First-principles data

[r²SCAN + spin-orbit coupling] Tl₆TeS₂ (space group P31m, #157): valence spin splitting = 72 meV, valence spin splitting coefficient α = 0.92 eV Å, conduction spin splitting = 94 meV
[r²SCAN+rVV10] Cs₂Cd₃Cl₈ (space group C2/m, #12): hole mass (along b) = 8.0 m_e, hole mass (at 3° from c) = 15 m_e
[r2SCAN meta-GGA] Sr₂Cu₆P₃ (space group P-62m, #189): interband ε2 (0.5 eV) = 9.5, interband ε2 (0.75 eV) = 12, interband ε2 (1 eV) = 11, interband ε2 (1.25 eV) = 12, interband ε2 (1.5 eV) = 13, interband ε2 (2 eV) = 14
[r2SCAN meta-GGA] Ca₆Ga₂O (space group P2₁/c, #14): mean Bader charge (Ca) = 1.25 e, mean Bader charge (Ga) = -2.70 e, mean Bader charge (O) = -1.59 e
[r²SCAN+U] Fr₂KMnF₆ (space group I4/mmm, #139): electrons per atom (filled shells, K 3p) = 6.0, band centre from the valence band top (filled shells, K 3p) = -11.95 eV, electrons per atom (filled shells, Mn 3d) = 4.8, band centre from the valence band top (filled shells, Mn 3d) = -3.73 eV, electrons per atom (filled shells, F 2p) = 5.7, band centre from the valence band top (filled shells, F 2p) = -3.38 eV
[r2SCAN meta-GGA] Fe₄Ir₂GaSi (space group P-4m2, #115): plasma frequency = 4.83 eV, rms Fermi velocity = 4.62 ×10⁵ m/s, resistivity times mean free path = 11.5 ×10⁻¹⁶ Ω m², lowest plasma frequency = 4.75 eV, highest plasma frequency = 4.87 eV, resistivity times mean free path along best axis = 11.2 ×10⁻¹⁶ Ω m²
[r²SCAN+rVV10] Sc(SeH)Se (space group Pmn2₁, #31): mean electron effective mass = 1.10 electron masses
[r²SCAN+U] Mg₁₄ZnFeO₁₆ (space group Pmmm, #47): bulk modulus = 169 GPa
[r2SCAN meta-GGA] KCe₂N₃ (space group P6₃/mmc, #194): distance to the next valence band = 0.00 eV
[r2SCAN meta-GGA] Hf₆Al₆N (space group Fd-3m, #227): interband ε2 (0.5 eV) = 70, interband ε2 (0.75 eV) = 40, interband ε2 (1 eV) = 39, interband ε2 (1.25 eV) = 28, interband ε2 (1.5 eV) = 23, interband ε2 (2 eV) = 19
[HSE06 hybrid DFT] RbBa₂MnCl₈ (space group P-1, #2): computed least direct gap = 1.89 eV
[r2SCAN meta-GGA] Mg₂SnSiN₄ (space group I-42m, #121): electrons per atom (filled shells, N 2p) = 4.6, band centre from the valence band top (filled shells, N 2p) = -2.56 eV
[r²SCAN+rVV10] Sr3Ca2Bi3 (space group P63/mcm): electrons per atom (filled shells, Bi 6s) = 1.8, band centre from the Fermi level (filled shells, Bi 6s) = -10.86 eV, electrons per atom (filled shells, Bi 6p) = 4.9, band centre from the Fermi level (filled shells, Bi 6p) = -2.33 eV
[r2SCAN meta-GGA] Hf5MoN6 (space group C2/m): mean Bader charge (Hf) = 2.11 e, mean Bader charge (Mo) = 1.07 e, mean Bader charge (N) = -1.94 e
[r2SCAN meta-GGA] Hf4FeRu3 (space group Pmmm): elastic constant (C44) = 137 GPa, elastic constant (C55) = 83.2 GPa, elastic constant (C66) = 83.4 GPa
[r2SCAN meta-GGA] Nb₃C₂As (space group P6₃/mmc, #194): bulk modulus = 223 GPa
[r2SCAN meta-GGA] La₃CoCu (space group P-1, #2): elastic constant (C11) = 50.9 GPa, elastic constant (C12) = 31.1 GPa, elastic constant (C13) = 28.8 GPa, elastic constant (C22) = 49.7 GPa, elastic constant (C23) = 33.7 GPa, elastic constant (C33) = 72.6 GPa
[r2SCAN meta-GGA] Y₄GaSn (space group C2/c, #15): formation energy = -0.57 eV per atom
[r2SCAN meta-GGA] cuspidine-type Sr₄Si₂O₇F₂: elastic constant (C11) = 143 GPa, elastic constant (C12) = 59.5 GPa, elastic constant (C13) = 47.0 GPa, elastic constant (C22) = 130 GPa, elastic constant (C23) = 48.2 GPa, elastic constant (C33) = 127 GPa
[r²SCAN+rVV10] Hg3ZrSe2Cl6 (space group P21/c): mean Bader basin volume (Hg) = 24.4 Å³, mean Bader basin volume (Zr) = 11.7 Å³, mean Bader basin volume (Se) = 27.8 Å³, mean Bader basin volume (Cl) = 29.9 Å³
[r2SCAN meta-GGA] Mg₃TiPt₄ (space group P4/mmm, #123): field gradient Vzz (Ti) = 0.63 ×10²¹ V/m², field gradient's asymmetry (Ti) = 0.00, quadrupole coupling size (Ti) = 3.76 MHz, highest NQR line (Ti) = 0.805 MHz
[r2SCAN meta-GGA] FePt₄Zn₃ (space group Pmma, #51): resistivity times mean free path along worst axis = 20.6 ×10⁻¹⁶ Ω m², spin polarisation of current = 51 %
[r2SCAN meta-GGA] Ti5RhSb2 (space group I4/mcm): states at the Fermi level per eV per atom of its element (Ti 3d) = 1.34, states at the Fermi level per eV per atom of its element (Rh 4d) = 0.67, states at the Fermi level per eV per atom of its element (Sb 5s) = 0.010, states at the Fermi level per eV per atom of its element (Sb 5p) = 0.081
[r2SCAN meta-GGA] YMgZn3 (space group Cmcm): reflectance (450 nm) = 53 %, reflectance (550 nm) = 63 %, reflectance (633 nm) = 66 %, reflectance (650 nm) = 67 %